With DFT (r2SCAN), we obtain for an O atom (bonded to 2 In and 2 Zn; 3.86 Å from the defect) at interstitial H (charge -1; as H on metal; nearest metals In at 1.8 Å, In at 2.8 Å, Zn at 3.1 Å, Ga at 3.1 Å and Zn at 3.3 Å) in amorphous InGaZnO4 quenched at 270 K/ps (remark: such values missed their lab check; a learned potential made the glass; usually not the lowest form at this charge) a quadrupole coupling C_Q of ¹⁷O of 2.98 MHz and a field-gradient asymmetry η of 0.79.